Relaxed structures from a DFT study of Li at the Σ5 (210)[001] symmetric tilt grain boundary in bcc Mo

They can include metastable forms and reference structures, such as a clean host or a free molecule. Learned potentials proposed many of the starting structures, and made any amorphous part.

A periodic cell (LiMo145), relaxed in r2SCAN with the first 21 atoms held:
146
Lattice="12.6031 0 0 0 7.0453 0 0 0 26.1918" pbc="T T T"
Mo 9.452 1.679 0
Mo 4.401 1.765 0.131
Mo 6.965 1.769 0.29
Mo 2.405 4.184 1.033
Mo 5.536 4.225 1.046
Mo 8.645 4.182 1.039
Mo 11.814 4.15 1.012
Mo 0.781 6.439 1.406
Mo 10.29 6.401 1.434
Mo 7.126 6.347 1.508
Mo 3.927 6.376 1.476
Mo 11.779 6.347 24.684
Mo 2.375 6.376 24.716
Mo 5.52 6.439 24.786
Mo 8.614 6.401 24.758
Mo 0.765 4.225 25.146
Mo 3.897 4.184 25.158
Mo 7.091 4.15 25.18
Mo 10.26 4.182 25.152
Mo 11.94 1.769 25.902
Mo 1.901 1.765 26.061
Mo 11.823 1.413 2.28
Mo 2.431 1.4 2.373
Mo 5.535 1.379 2.487
Mo 8.665 1.386 2.456
Mo 0.817 3.516 3.032
Mo 10.246 3.516 3.047
Mo 3.979 3.526 3.075
Mo 7.098 3.517 3.092
Mo 8.688 5.642 3.728
Mo 2.384 5.651 3.71
Mo 11.84 5.654 3.671
Mo 5.534 5.643 3.751
Mo 0.807 0.676 4.411
Mo 10.271 0.674 4.429
Mo 3.952 0.679 4.457
Mo 7.11 0.68 4.472
Mo 11.836 2.81 5.117
Mo 2.384 2.811 5.151
Mo 5.533 2.818 5.205
Mo 8.685 2.816 5.177
Mo 0.811 4.912 5.826
Mo 10.264 4.916 5.836
Mo 3.958 4.921 5.863
Mo 7.109 4.923 5.868
Mo 11.842 7.019 6.525
Mo 2.382 7.016 6.557
Mo 5.53 7.023 6.599
Mo 8.687 7.023 6.568
Mo 0.81 2.073 7.247
Mo 3.956 2.082 7.281
Mo 7.108 2.087 7.289
Mo 10.263 2.076 7.255
Mo 2.387 4.178 7.95
Mo 11.841 4.176 7.911
Mo 5.537 4.189 7.999
Mo 8.691 4.189 7.965
Mo 0.806 6.312 8.659
Mo 3.958 6.324 8.696
Mo 7.106 6.329 8.699
Mo 10.26 6.325 8.662
Mo 2.377 1.335 9.399
Mo 5.531 1.347 9.45
Mo 8.689 1.361 9.406
Mo 11.839 1.353 9.369
Mo 0.797 3.469 10.032
Mo 10.284 3.487 10.029
Mo 3.95 3.481 10.06
Mo 7.124 3.496 10.06
Mo 11.849 5.623 10.63
Mo 2.371 5.606 10.726
Mo 8.736 5.622 10.723
Mo 5.549 5.6 10.845
Mo 10.222 0.656 11.648
Mo 0.811 0.609 11.671
Mo 3.972 0.587 11.702
Mo 7.073 0.615 11.69
Mo 2.35 2.801 12.057
Mo 11.852 2.751 12.056
Mo 5.53 2.883 12.083
Mo 8.707 2.857 12.063
Li 0.57 5.049 12.668
Mo 10.665 5.248 12.919
Mo 2.934 5.299 13.228
Mo 8.146 5.297 13.194
Mo 5.51 5.293 13.378
Mo 0.807 2.899 14.098
Mo 3.961 2.875 14.135
Mo 7.056 2.853 14.137
Mo 10.199 2.897 14.126
Mo 11.791 0.649 14.523
Mo 2.329 0.698 14.575
Mo 5.499 0.721 14.609
Mo 8.657 0.687 14.563
Mo 0.771 5.692 15.31
Mo 10.168 5.673 15.424
Mo 3.931 5.693 15.541
Mo 7.057 5.687 15.556
Mo 2.351 3.578 16.123
Mo 11.797 3.571 16.093
Mo 8.621 3.544 16.152
Mo 5.496 3.552 16.184
Mo 0.759 1.423 16.746
Mo 3.913 1.429 16.819
Mo 7.069 1.419 16.837
Mo 10.221 1.413 16.777
Mo 2.321 6.389 17.494
Mo 8.65 6.377 17.533
Mo 11.805 6.38 17.466
Mo 5.493 6.379 17.558
Mo 10.221 4.245 18.21
Mo 0.765 4.257 18.183
Mo 3.915 4.246 18.26
Mo 7.07 4.238 18.286
Mo 2.341 2.138 18.909
Mo 8.643 2.13 18.934
Mo 11.794 2.138 18.889
Mo 5.492 2.131 18.957
Mo 0.765 0.029 19.594
Mo 10.219 0.024 19.613
Mo 3.915 0.025 19.652
Mo 7.069 0.022 19.676
Mo 2.341 4.966 20.332
Mo 11.797 4.965 20.313
Mo 5.494 4.957 20.377
Mo 8.648 4.957 20.359
Mo 0.764 2.858 20.984
Mo 3.915 2.852 21.048
Mo 10.218 2.853 21.008
Mo 7.067 2.848 21.077
Mo 2.346 0.714 21.738
Mo 11.794 0.713 21.716
Mo 5.495 0.71 21.786
Mo 8.636 0.708 21.763
Mo 0.769 5.671 22.442
Mo 3.919 5.677 22.49
Mo 7.068 5.681 22.525
Mo 10.219 5.671 22.461
Mo 2.325 3.548 23.115
Mo 8.664 3.541 23.142
Mo 11.811 3.542 23.094
Mo 5.489 3.537 23.159
Mo 0.765 1.398 23.703
Mo 10.241 1.405 23.734
Mo 3.867 1.416 23.818
Mo 7.082 1.429 23.914

A periodic cell (LiMo145), relaxed in r2SCAN with the first 21 atoms held:
146
Lattice="12.6031 0 0 0 7.0453 0 0 0 26.1918" pbc="T T T"
Mo 9.452 1.679 0
Mo 4.401 1.765 0.131
Mo 6.965 1.769 0.29
Mo 2.405 4.184 1.033
Mo 5.536 4.225 1.046
Mo 8.645 4.182 1.039
Mo 11.814 4.15 1.012
Mo 0.781 6.439 1.406
Mo 10.29 6.401 1.434
Mo 7.126 6.347 1.508
Mo 3.927 6.376 1.476
Mo 11.779 6.347 24.684
Mo 2.375 6.376 24.716
Mo 5.52 6.439 24.786
Mo 8.614 6.401 24.758
Mo 0.765 4.225 25.146
Mo 3.897 4.184 25.158
Mo 7.091 4.15 25.18
Mo 10.26 4.182 25.152
Mo 11.94 1.769 25.902
Mo 1.901 1.765 26.061
Mo 11.816 1.412 2.28
Mo 2.424 1.401 2.374
Mo 5.527 1.377 2.486
Mo 8.659 1.385 2.456
Mo 0.81 3.517 3.034
Mo 10.239 3.515 3.045
Mo 3.972 3.524 3.074
Mo 7.091 3.517 3.093
Mo 8.677 5.639 3.731
Mo 2.374 5.652 3.706
Mo 11.83 5.653 3.672
Mo 5.523 5.642 3.751
Mo 0.795 0.678 4.411
Mo 10.259 0.671 4.429
Mo 3.941 0.68 4.456
Mo 7.098 0.677 4.472
Mo 2.369 2.816 5.149
Mo 11.823 2.809 5.117
Mo 5.517 2.817 5.205
Mo 8.669 2.81 5.178
Mo 0.795 4.916 5.828
Mo 10.247 4.911 5.835
Mo 3.943 4.922 5.858
Mo 7.095 4.92 5.873
Mo 11.819 7.018 6.525
Mo 2.366 7.024 6.551
Mo 5.514 7.022 6.599
Mo 8.67 7.015 6.573
Mo 0.788 2.078 7.247
Mo 3.935 2.087 7.281
Mo 7.087 2.08 7.289
Mo 10.242 2.071 7.255
Mo 11.815 4.175 7.91
Mo 2.359 4.188 7.952
Mo 5.511 4.187 7.997
Mo 8.664 4.177 7.962
Mo 0.787 6.324 8.655
Mo 3.939 6.326 8.693
Mo 7.088 6.324 8.702
Mo 10.24 6.311 8.666
Mo 5.509 1.346 9.449
Mo 8.664 1.336 9.409
Mo 2.354 1.358 9.396
Mo 11.808 1.353 9.369
Mo 0.754 3.486 10.022
Mo 10.24 3.468 10.036
Mo 3.913 3.492 10.055
Mo 7.086 3.482 10.067
Mo 11.795 5.622 10.629
Mo 2.307 5.62 10.715
Mo 8.673 5.605 10.736
Mo 5.489 5.598 10.841
Mo 0.813 0.662 11.641
Mo 3.962 0.615 11.684
Mo 7.063 0.584 11.708
Mo 10.223 0.608 11.675
Mo 8.685 2.799 12.064
Mo 11.789 2.754 12.057
Mo 2.326 2.86 12.057
Mo 5.501 2.881 12.082
Li 10.481 5.046 12.681
Mo 0.39 5.262 12.906
Mo 2.905 5.3 13.183
Mo 8.112 5.292 13.244
Mo 5.533 5.287 13.375
Mo 0.821 2.906 14.118
Mo 3.969 2.852 14.134
Mo 7.064 2.869 14.138
Mo 10.216 2.886 14.104
Mo 11.836 0.65 14.525
Mo 2.363 0.686 14.551
Mo 5.523 0.717 14.608
Mo 8.694 0.698 14.585
Mo 10.245 5.686 15.322
Mo 0.851 5.673 15.417
Mo 7.088 5.689 15.547
Mo 3.964 5.685 15.552
Mo 2.392 3.543 16.143
Mo 8.661 3.571 16.133
Mo 11.818 3.57 16.096
Mo 5.518 3.548 16.184
Mo 0.787 1.413 16.766
Mo 3.943 1.418 16.83
Mo 7.101 1.425 16.826
Mo 10.248 1.419 16.758
Mo 2.361 6.377 17.523
Mo 8.691 6.383 17.505
Mo 11.809 6.379 17.467
Mo 5.524 6.376 17.558
Mo 0.79 4.244 18.202
Mo 10.246 4.253 18.192
Mo 3.946 4.238 18.275
Mo 7.101 4.241 18.272
Mo 2.363 2.131 18.923
Mo 8.665 2.134 18.921
Mo 11.811 2.137 18.89
Mo 5.517 2.129 18.957
Mo 0.783 0.024 19.601
Mo 10.237 0.025 19.606
Mo 3.941 0.021 19.66
Mo 7.095 0.023 19.67
Mo 2.359 4.96 20.345
Mo 8.666 4.96 20.346
Mo 11.809 4.964 20.314
Mo 5.516 4.955 20.378
Mo 0.779 2.854 20.99
Mo 10.232 2.855 21.003
Mo 3.933 2.848 21.053
Mo 7.085 2.849 21.071
Mo 2.361 0.71 21.745
Mo 11.805 0.712 21.716
Mo 5.511 0.708 21.786
Mo 8.651 0.71 21.757
Mo 0.779 5.668 22.444
Mo 3.933 5.674 22.494
Mo 7.083 5.681 22.521
Mo 10.231 5.671 22.459
Mo 2.332 3.544 23.12
Mo 8.671 3.543 23.137
Mo 11.816 3.542 23.094
Mo 5.498 3.537 23.159
Mo 0.77 1.396 23.705
Mo 10.245 1.406 23.732
Mo 3.876 1.414 23.82
Mo 7.089 1.428 23.913

A periodic cell (LiMo145), relaxed in r2SCAN with the first 21 atoms held:
146
Lattice="12.6031 0 0 0 7.0453 0 0 0 26.1918" pbc="T T T"
Mo 9.452 1.679 0
Mo 4.401 1.765 0.131
Mo 6.965 1.769 0.29
Mo 2.405 4.184 1.033
Mo 5.536 4.225 1.046
Mo 8.645 4.182 1.039
Mo 11.814 4.15 1.012
Mo 0.781 6.439 1.406
Mo 10.29 6.401 1.434
Mo 7.126 6.347 1.508
Mo 3.927 6.376 1.476
Mo 11.779 6.347 24.684
Mo 2.375 6.376 24.716
Mo 5.52 6.439 24.786
Mo 8.614 6.401 24.758
Mo 0.765 4.225 25.146
Mo 3.897 4.184 25.158
Mo 7.091 4.15 25.18
Mo 10.26 4.182 25.152
Mo 11.94 1.769 25.902
Mo 1.901 1.765 26.061
Mo 11.812 1.418 2.284
Mo 2.423 1.407 2.373
Mo 5.531 1.382 2.483
Mo 8.661 1.395 2.463
Mo 0.808 3.522 3.032
Mo 10.24 3.53 3.049
Mo 3.974 3.529 3.068
Mo 7.095 3.526 3.09
Mo 2.373 5.658 3.697
Mo 8.682 5.653 3.73
Mo 11.831 5.666 3.686
Mo 5.527 5.652 3.753
Mo 0.797 0.689 4.412
Mo 3.941 0.689 4.449
Mo 10.262 0.688 4.432
Mo 7.105 0.69 4.466
Mo 11.828 2.821 5.128
Mo 2.37 2.831 5.152
Mo 5.523 2.825 5.193
Mo 8.678 2.833 5.188
Mo 0.796 4.926 5.818
Mo 3.946 4.931 5.842
Mo 10.254 4.93 5.839
Mo 7.103 4.934 5.866
Mo 2.365 7.035 6.538
Mo 11.827 7.041 6.541
Mo 5.52 7.043 6.586
Mo 8.682 7.039 6.579
Mo 0.794 2.1 7.24
Mo 3.939 2.101 7.26
Mo 7.095 2.104 7.289
Mo 10.255 2.102 7.27
Mo 11.824 4.205 7.926
Mo 2.368 4.223 7.973
Mo 5.523 4.207 7.962
Mo 8.676 4.215 7.985
Mo 0.779 6.351 8.63
Mo 3.954 6.352 8.65
Mo 7.108 6.344 8.689
Mo 10.237 6.342 8.671
Mo 2.365 1.333 9.402
Mo 5.513 1.391 9.408
Mo 8.671 1.37 9.427
Mo 11.824 1.389 9.379
Mo 0.805 3.505 10.008
Mo 3.919 3.509 10.022
Mo 10.255 3.511 10.049
Mo 7.083 3.514 10.063
Mo 11.86 5.644 10.648
Li 2.362 5.675 10.566
Mo 5.467 5.642 10.677
Mo 8.676 5.62 10.827
Mo 7.123 0.62 11.675
Mo 10.205 0.625 11.661
Mo 0.733 0.676 11.658
Mo 3.996 0.669 11.677
Mo 2.358 2.819 12.04
Mo 11.854 2.857 12.046
Mo 5.47 2.868 12.057
Mo 8.668 2.894 12.08
Mo 1.026 5.274 12.803
Mo 3.619 5.276 12.847
Mo 11.165 5.341 13.129
Mo 6.078 5.351 13.171
Mo 8.626 5.275 13.384
Mo 7.099 2.846 14.129
Mo 10.215 2.848 14.126
Mo 0.766 2.917 14.099
Mo 3.953 2.918 14.11
Mo 2.353 0.624 14.493
Mo 5.475 0.679 14.547
Mo 11.842 0.666 14.523
Mo 8.658 0.7 14.589
Mo 0.759 5.644 15.361
Mo 3.966 5.648 15.4
Mo 10.22 5.661 15.544
Mo 7.087 5.663 15.563
Mo 2.357 3.531 16.121
Mo 11.79 3.523 16.134
Mo 5.522 3.52 16.155
Mo 8.65 3.526 16.174
Mo 0.78 1.387 16.753
Mo 3.928 1.389 16.776
Mo 7.076 1.397 16.827
Mo 10.229 1.397 16.809
Mo 2.355 6.36 17.496
Mo 5.494 6.358 17.531
Mo 11.817 6.361 17.505
Mo 8.652 6.357 17.551
Mo 0.781 4.228 18.197
Mo 3.929 4.226 18.223
Mo 7.076 4.219 18.282
Mo 10.229 4.219 18.256
Mo 2.354 2.119 18.904
Mo 5.497 2.114 18.935
Mo 8.646 2.11 18.945
Mo 11.805 2.114 18.91
Mo 0.784 0.007 19.599
Mo 3.925 0.007 19.627
Mo 10.226 0.005 19.639
Mo 7.066 0.007 19.674
Mo 2.355 4.948 20.331
Mo 11.807 4.947 20.329
Mo 5.498 4.941 20.366
Mo 8.648 4.942 20.365
Mo 0.776 2.842 20.988
Mo 3.922 2.838 21.032
Mo 10.223 2.837 21.026
Mo 7.068 2.837 21.075
Mo 2.356 0.703 21.733
Mo 11.801 0.698 21.725
Mo 5.496 0.699 21.776
Mo 8.636 0.695 21.769
Mo 0.777 5.659 22.444
Mo 3.924 5.668 22.48
Mo 7.068 5.673 22.523
Mo 10.223 5.659 22.471
Mo 2.331 3.541 23.114
Mo 8.663 3.53 23.148
Mo 11.815 3.531 23.101
Mo 5.49 3.532 23.155
Mo 0.771 1.39 23.705
Mo 10.241 1.398 23.739
Mo 3.873 1.41 23.815
Mo 7.077 1.424 23.914

A periodic cell (LiMo145), relaxed in r2SCAN with the first 21 atoms held:
146
Lattice="12.6031 0 0 0 7.0453 0 0 0 26.1918" pbc="T T T"
Mo 9.452 1.679 0
Mo 4.401 1.765 0.131
Mo 6.965 1.769 0.29
Mo 2.405 4.184 1.033
Mo 5.536 4.225 1.046
Mo 8.645 4.182 1.039
Mo 11.814 4.15 1.012
Mo 0.781 6.439 1.406
Mo 10.29 6.401 1.434
Mo 7.126 6.347 1.508
Mo 3.927 6.376 1.476
Mo 11.779 6.347 24.684
Mo 2.375 6.376 24.716
Mo 5.52 6.439 24.786
Mo 8.614 6.401 24.758
Mo 0.765 4.225 25.146
Mo 3.897 4.184 25.158
Mo 7.091 4.15 25.18
Mo 10.26 4.182 25.152
Mo 11.94 1.769 25.902
Mo 1.901 1.765 26.061
Mo 11.819 1.421 2.291
Mo 2.423 1.406 2.372
Mo 5.531 1.389 2.486
Mo 8.665 1.391 2.454
Mo 0.809 3.53 3.037
Mo 10.245 3.528 3.049
Mo 3.972 3.532 3.069
Mo 7.096 3.523 3.086
Mo 2.372 5.664 3.716
Mo 5.528 5.651 3.734
Mo 8.686 5.653 3.737
Mo 11.834 5.667 3.679
Mo 0.796 0.694 4.415
Mo 3.943 0.69 4.448
Mo 10.268 0.688 4.432
Mo 7.104 0.689 4.464
Mo 11.829 2.834 5.14
Mo 2.37 2.824 5.15
Mo 5.524 2.837 5.196
Mo 8.682 2.822 5.176
Mo 0.796 4.932 5.831
Mo 3.944 4.935 5.843
Mo 10.259 4.93 5.839
Mo 7.105 4.934 5.852
Mo 11.83 7.042 6.545
Mo 2.365 7.042 6.56
Mo 5.521 7.038 6.565
Mo 8.686 7.041 6.575
Mo 0.798 2.105 7.264
Mo 3.943 2.103 7.26
Mo 7.1 2.103 7.266
Mo 10.253 2.104 7.27
Mo 2.368 4.208 7.94
Mo 5.523 4.228 7.993
Mo 8.683 4.207 7.95
Mo 11.828 4.214 7.963
Mo 3.931 6.357 8.65
Mo 0.783 6.342 8.666
Mo 10.264 6.343 8.671
Mo 7.11 6.356 8.654
Mo 5.519 1.339 9.417
Mo 2.369 1.39 9.39
Mo 8.672 1.392 9.398
Mo 11.824 1.37 9.41
Mo 0.801 3.512 10.046
Mo 3.959 3.51 10.022
Mo 7.076 3.513 10.025
Mo 10.236 3.513 10.048
Li 5.515 5.678 10.575
Mo 2.409 5.644 10.662
Mo 8.63 5.644 10.661
Mo 11.822 5.622 10.819
Mo 0.755 0.625 11.66
Mo 10.278 0.629 11.661
Mo 3.881 0.672 11.679
Mo 7.149 0.679 11.677
Mo 5.517 2.824 12.045
Mo 2.404 2.865 12.051
Mo 8.625 2.871 12.055
Mo 11.814 2.896 12.072
Mo 4.225 5.277 12.835
Mo 6.821 5.285 12.827
Mo 9.281 5.37 13.146
Mo 1.766 5.347 13.15
Mo 11.82 5.276 13.373
Mo 0.765 2.849 14.123
Mo 3.915 2.916 14.109
Mo 7.098 2.929 14.109
Mo 10.251 2.856 14.123
Mo 5.507 0.627 14.502
Mo 2.39 0.674 14.529
Mo 8.618 0.68 14.535
Mo 11.802 0.702 14.579
Mo 3.904 5.645 15.389
Mo 7.108 5.648 15.386
Mo 0.771 5.664 15.546
Mo 10.237 5.664 15.549
Mo 2.336 3.522 16.141
Mo 5.503 3.528 16.135
Mo 8.668 3.523 16.148
Mo 11.804 3.527 16.164
Mo 0.777 1.399 16.803
Mo 3.932 1.386 16.775
Mo 7.072 1.388 16.776
Mo 10.222 1.399 16.809
Mo 2.366 6.361 17.512
Mo 5.503 6.358 17.511
Mo 8.636 6.361 17.521
Mo 11.803 6.36 17.536
Mo 3.933 4.226 18.22
Mo 7.075 4.226 18.23
Mo 0.78 4.22 18.251
Mo 10.222 4.221 18.257
Mo 2.36 2.114 18.918
Mo 5.501 2.118 18.922
Mo 8.639 2.115 18.926
Mo 11.799 2.11 18.929
Mo 0.785 0.007 19.631
Mo 3.938 0.007 19.627
Mo 7.065 0.009 19.642
Mo 10.208 0.007 19.639
Mo 2.36 4.947 20.343
Mo 11.799 4.948 20.341
Mo 5.502 4.943 20.353
Mo 8.64 4.944 20.355
Mo 0.775 2.841 21.01
Mo 3.928 2.839 21.032
Mo 10.214 2.839 21.025
Mo 7.068 2.84 21.053
Mo 2.36 0.7 21.742
Mo 11.795 0.697 21.735
Mo 5.5 0.702 21.767
Mo 8.631 0.698 21.759
Mo 0.777 5.659 22.457
Mo 3.929 5.669 22.48
Mo 7.067 5.676 22.51
Mo 10.217 5.66 22.471
Mo 2.332 3.538 23.121
Mo 5.492 3.536 23.147
Mo 8.661 3.533 23.141
Mo 11.812 3.53 23.108
Mo 0.77 1.39 23.711
Mo 10.237 1.4 23.739
Mo 3.876 1.41 23.816
Mo 7.079 1.426 23.91

A periodic cell (LiMo145), relaxed in r2SCAN with the first 21 atoms held:
146
Lattice="12.6031 0 0 0 7.0453 0 0 0 26.1918" pbc="T T T"
Mo 9.452 1.679 0
Mo 4.401 1.765 0.131
Mo 6.965 1.769 0.29
Mo 2.405 4.184 1.033
Mo 5.536 4.225 1.046
Mo 8.645 4.182 1.039
Mo 11.814 4.15 1.012
Mo 0.781 6.439 1.406
Mo 10.29 6.401 1.434
Mo 7.126 6.347 1.508
Mo 3.927 6.376 1.476
Mo 11.779 6.347 24.684
Mo 2.375 6.376 24.716
Mo 5.52 6.439 24.786
Mo 8.614 6.401 24.758
Mo 0.765 4.225 25.146
Mo 3.897 4.184 25.158
Mo 7.091 4.15 25.18
Mo 10.26 4.182 25.152
Mo 11.94 1.769 25.902
Mo 1.901 1.765 26.061
Mo 11.824 1.418 2.281
Mo 2.429 1.41 2.381
Mo 5.532 1.385 2.484
Mo 8.666 1.396 2.456
Mo 0.816 3.53 3.037
Mo 10.247 3.526 3.044
Mo 3.974 3.537 3.072
Mo 7.096 3.525 3.087
Mo 2.378 5.666 3.708
Mo 8.688 5.652 3.717
Mo 11.839 5.668 3.685
Mo 5.53 5.656 3.753
Mo 0.804 0.695 4.414
Mo 3.945 0.697 4.45
Mo 10.269 0.689 4.43
Mo 7.109 0.691 4.465
Mo 11.833 2.824 5.127
Mo 2.375 2.838 5.161
Mo 5.526 2.829 5.195
Mo 8.684 2.835 5.179
Mo 0.804 4.933 5.83
Mo 10.262 4.931 5.824
Mo 3.948 4.94 5.855
Mo 7.106 4.937 5.855
Mo 11.835 0 6.538
Mo 2.372 0 6.562
Mo 5.524 0.001 6.587
Mo 8.687 7.038 6.555
Mo 10.258 2.106 7.246
Mo 0.798 2.107 7.261
Mo 3.95 2.111 7.284
Mo 7.105 2.105 7.269
Mo 11.835 4.21 7.924
Mo 2.376 4.22 7.972
Mo 5.526 4.213 7.964
Mo 8.682 4.229 7.984
Mo 10.267 6.357 8.634
Mo 0.812 6.346 8.664
Mo 3.938 6.348 8.683
Mo 7.089 6.36 8.658
Mo 8.679 1.341 9.41
Mo 2.373 1.375 9.418
Mo 5.527 1.397 9.41
Mo 11.826 1.395 9.377
Mo 0.785 3.516 10.041
Mo 7.118 3.513 10.028
Mo 10.234 3.516 10.01
Mo 3.954 3.521 10.062
Mo 11.787 5.65 10.641
Li 8.671 5.681 10.572
Mo 5.573 5.649 10.686
Mo 2.364 5.627 10.821
Mo 0.83 0.639 11.655
Mo 3.913 0.623 11.672
Mo 7.039 0.67 11.687
Mo 10.304 0.69 11.659
Mo 8.678 2.827 12.043
Mo 11.782 2.871 12.046
Mo 2.362 2.902 12.074
Mo 5.563 2.87 12.059
Mo 10.023 5.292 12.787
Mo 7.432 5.277 12.871
Mo 12.485 5.372 13.119
Mo 4.97 5.338 13.179
Mo 2.411 5.282 13.377
Mo 3.919 2.845 14.128
Mo 0.804 2.866 14.121
Mo 7.065 2.912 14.117
Mo 10.248 2.936 14.098
Mo 8.663 0.63 14.498
Mo 11.768 0.678 14.518
Mo 2.345 0.706 14.581
Mo 5.534 0.683 14.551
Mo 10.246 5.649 15.355
Mo 7.042 5.651 15.413
Mo 0.786 5.668 15.54
Mo 3.924 5.668 15.56
Mo 8.647 3.533 16.13
Mo 11.816 3.531 16.133
Mo 2.356 3.531 16.168
Mo 5.483 3.523 16.156
Mo 0.771 1.405 16.8
Mo 3.928 1.401 16.822
Mo 7.075 1.39 16.787
Mo 10.219 1.391 16.754
Mo 2.351 6.363 17.541
Mo 5.511 6.361 17.533
Mo 8.646 6.363 17.504
Mo 11.786 6.369 17.504
Mo 0.773 4.226 18.247
Mo 7.077 4.229 18.235
Mo 10.221 4.232 18.203
Mo 3.931 4.221 18.273
Mo 2.352 2.114 18.936
Mo 5.506 2.116 18.937
Mo 8.644 2.122 18.914
Mo 11.792 2.12 18.908
Mo 0.767 0.012 19.628
Mo 7.077 0.011 19.647
Mo 10.209 0.011 19.607
Mo 3.937 0.009 19.657
Mo 8.645 4.948 20.344
Mo 11.792 4.952 20.328
Mo 2.352 4.949 20.353
Mo 5.507 4.944 20.366
Mo 0.766 2.844 21.007
Mo 10.215 2.844 21.004
Mo 3.926 2.838 21.054
Mo 7.073 2.842 21.056
Mo 11.792 0.702 21.724
Mo 2.355 0.701 21.751
Mo 5.503 0.702 21.777
Mo 8.637 0.702 21.751
Mo 0.771 5.661 22.456
Mo 3.929 5.669 22.493
Mo 7.072 5.677 22.512
Mo 10.216 5.664 22.458
Mo 2.33 3.538 23.126
Mo 8.662 3.537 23.134
Mo 11.81 3.533 23.1
Mo 5.494 3.534 23.155
Mo 0.766 1.392 23.71
Mo 10.236 1.401 23.734
Mo 3.875 1.41 23.822
Mo 7.083 1.426 23.91

A periodic cell (LiMo145), relaxed in r2SCAN with the first 21 atoms held:
146
Lattice="12.6031 0 0 0 7.0453 0 0 0 26.1918" pbc="T T T"
Mo 9.452 1.679 0
Mo 4.401 1.765 0.131
Mo 6.965 1.769 0.29
Mo 2.405 4.184 1.033
Mo 5.536 4.225 1.046
Mo 8.645 4.182 1.039
Mo 11.814 4.15 1.012
Mo 0.781 6.439 1.406
Mo 10.29 6.401 1.434
Mo 7.126 6.347 1.508
Mo 3.927 6.376 1.476
Mo 11.779 6.347 24.684
Mo 2.375 6.376 24.716
Mo 5.52 6.439 24.786
Mo 8.614 6.401 24.758
Mo 0.765 4.225 25.146
Mo 3.897 4.184 25.158
Mo 7.091 4.15 25.18
Mo 10.26 4.182 25.152
Mo 11.94 1.769 25.902
Mo 1.901 1.765 26.061
Mo 11.821 1.42 2.284
Mo 2.43 1.405 2.372
Mo 5.532 1.39 2.493
Mo 8.661 1.391 2.455
Mo 0.813 3.524 3.032
Mo 10.243 3.523 3.045
Mo 3.976 3.535 3.072
Mo 7.095 3.528 3.09
Mo 2.377 5.663 3.716
Mo 5.529 5.654 3.744
Mo 8.685 5.653 3.737
Mo 11.836 5.663 3.667
Mo 0.8 0.691 4.413
Mo 10.268 0.685 4.43
Mo 3.947 0.693 4.451
Mo 7.105 0.692 4.466
Mo 2.373 2.823 5.149
Mo 11.831 2.831 5.131
Mo 5.526 2.84 5.205
Mo 8.682 2.822 5.176
Mo 0.801 4.927 5.817
Mo 10.259 4.926 5.827
Mo 3.95 4.937 5.855
Mo 7.105 4.937 5.866
Mo 11.832 7.036 6.521
Mo 2.37 7.044 6.558
Mo 5.524 7.042 6.588
Mo 8.686 7.041 6.576
Mo 0.796 2.102 7.24
Mo 10.258 2.099 7.25
Mo 3.943 2.106 7.28
Mo 7.106 2.106 7.289
Mo 2.374 4.207 7.938
Mo 5.527 4.219 7.995
Mo 8.681 4.207 7.952
Mo 11.829 4.222 7.963
Mo 0.808 6.351 8.63
Mo 10.242 6.35 8.639
Mo 3.96 6.345 8.681
Mo 7.091 6.347 8.689
Mo 11.826 1.335 9.394
Mo 2.365 1.391 9.388
Mo 5.522 1.373 9.434
Mo 8.681 1.391 9.4
Mo 0.776 3.509 10.008
Mo 10.267 3.505 10.016
Mo 3.934 3.514 10.056
Mo 7.107 3.517 10.065
Li 11.82 5.674 10.562
Mo 2.326 5.645 10.652
Mo 8.724 5.644 10.669
Mo 5.522 5.622 10.836
Mo 3.98 0.625 11.668
Mo 7.06 0.621 11.678
Mo 0.85 0.678 11.659
Mo 10.193 0.668 11.668
Mo 11.822 2.818 12.038
Mo 2.325 2.867 12.047
Mo 5.515 2.895 12.082
Mo 8.712 2.859 12.055
Mo 0.531 5.283 12.806
Mo 10.538 5.27 12.839
Mo 2.991 5.354 13.14
Mo 8.073 5.331 13.157
Mo 5.526 5.275 13.392
Mo 7.068 2.842 14.132
Mo 0.799 2.926 14.098
Mo 3.952 2.853 14.127
Mo 10.216 2.911 14.108
Mo 11.811 0.624 14.489
Mo 2.323 0.674 14.529
Mo 8.687 0.672 14.541
Mo 5.503 0.704 14.595
Mo 0.805 5.649 15.366
Mo 10.196 5.646 15.388
Mo 3.939 5.665 15.553
Mo 7.072 5.664 15.559
Mo 2.37 3.526 16.139
Mo 8.634 3.521 16.149
Mo 11.803 3.533 16.117
Mo 5.505 3.526 16.179
Mo 0.772 1.391 16.753
Mo 3.927 1.4 16.819
Mo 7.076 1.397 16.827
Mo 10.226 1.387 16.768
Mo 2.341 6.363 17.512
Mo 8.66 6.359 17.524
Mo 11.802 6.362 17.489
Mo 5.503 6.357 17.557
Mo 0.775 4.229 18.199
Mo 10.227 4.228 18.21
Mo 3.929 4.223 18.268
Mo 7.078 4.219 18.281
Mo 2.348 2.118 18.916
Mo 8.65 2.114 18.928
Mo 11.799 2.119 18.898
Mo 5.501 2.111 18.953
Mo 0.771 0.009 19.599
Mo 10.223 0.007 19.612
Mo 3.924 0.008 19.656
Mo 7.079 0.007 19.673
Mo 2.348 4.949 20.341
Mo 11.8 4.949 20.319
Mo 5.502 4.941 20.375
Mo 8.652 4.943 20.356
Mo 0.769 2.841 20.989
Mo 10.222 2.84 21.006
Mo 3.921 2.838 21.051
Mo 7.073 2.836 21.076
Mo 2.352 0.701 21.741
Mo 11.798 0.701 21.718
Mo 5.5 0.699 21.785
Mo 8.64 0.697 21.761
Mo 0.771 5.66 22.443
Mo 3.924 5.667 22.492
Mo 7.073 5.673 22.523
Mo 10.223 5.661 22.46
Mo 2.328 3.538 23.12
Mo 8.664 3.534 23.142
Mo 11.812 3.533 23.097
Mo 5.492 3.53 23.161
Mo 0.766 1.389 23.706
Mo 10.241 1.399 23.734
Mo 3.87 1.41 23.82
Mo 7.083 1.424 23.915
